Computed values

PBE run on HfTeO4 (Cmmm) finished: θD from elastic constants = 436.1 K, directional harmonic mean hole mass ⟨1/mh*⟩⁻¹ = 2.751 m₀
PBE run on TaMo3N4 (C2/m) (remark: doubtful: it includes the strain energy of another functional's geometry) finished: heat of formation = -0.57 eV/atom